When LiYTe₂ (No. 141) is calculated with WC (remark: without LO-TO splitting), the top zone-centre optical mode is 193 1/cm. When AgP2 (P21/c) (-1% biaxial strain in the (100) plane) is calculated with GW (G0W0 from r2SCAN), the calculated smallest direct gap is 1.107 eV.